* Fe2Te3Tl in #63: DFT-r2SCAN net magnetic moment μ 0.96 μB per atom
* Co2Pt7 in #162: PBEsol+SOC net magnetic moment μ 0.65 μB per atom
* Se8SnTa2V in #156: optB88-vdW net magnetic moment μ 0.09 μB per atom
* NTeU in #129: rVV10 net magnetic moment μ 0.33 μB per atom
* CoPtAg2Al4 in P4mm: WC net magnetic moment μ 0.07 μB per atom
* Mn4ScTi in #123: DFT-r2SCAN (remark: doubtful) net magnetic moment μ 1.67 μB per atom
* ScTi2AlO6 in R3, on the lattice of ScTi2VO6: MS0 net magnetic moment μ 0.20 μB per atom
* Fe4MgTi in #216, uniaxially strained by +0.5% along [111]: SCAN+rVV10 (remark: doubtful) net magnetic moment μ 1.09 μB per atom
* Ir2MnPt in #47: DFT-r2SCAN net magnetic moment μ 0.00 μB per atom
* CCoFe2Y in #123: rVV10 (remark: doubtful: the result may owe much to the strain of another method's geometry) net magnetic moment μ 0.40 μB per atom
* AlB2-type chromium diboride in #191: LDA (VWN) net magnetic moment μ 0.13 μB per atom
* Fe2Rh2Pd3 in R3m: DFT-PBEsol net magnetic moment μ 0.94 μB per atom
* AgCu4Pt2Ru in #166: DFT-r2SCAN net magnetic moment μ 0.29 μB per atom
* CoAg3Al3 in R3m: DFT-r2SCAN net magnetic moment μ 0.23 μB per atom
* CaSi4U in #51: EV93 (remark: not the ground state) net magnetic moment μ 0.32 μB per atom
* AuCr2Ni in #123: DFT (LDA) net magnetic moment μ 0.00 μB per atom
* FeNiPt2 in #123, +0.75% isotropic strain within the (001) plane: WC net magnetic moment μ 1.20 μB per atom
* AuMnNi4 in #2: DFT-HSE06 (remark: not the ground state) net magnetic moment μ 0.44 μB per atom
* F6GeK2Mn in #148, +1% isotropic strain within the (0001) plane: DFT-HSE06 net magnetic moment μ 0.50 μB per atom
* L12 triiron aluminide: PBEsol+SOC net magnetic moment μ 1.69 μB per atom [measured: Fe3Al (Fm-3m): saturation moment per atom = 1.3 μB]
* Fe2Ir in #12: DFT (LDA) net magnetic moment μ 1.57 μB per atom
* Ir2Co3PtAl2 in Pmmm, +1% biaxial strain in the (001) plane, other dimensions held: DFT-HSE06 net magnetic moment μ 0.88 μB per atom
* Mn2NiO8 in #147, collinear up-up-down state: DFT (LDA) net magnetic moment μ 0.06 μB per atom
* CoInMn2N in #123, +2% isotropic strain within the (001) plane: DFT-r2SCAN net magnetic moment μ 1.43 μB per atom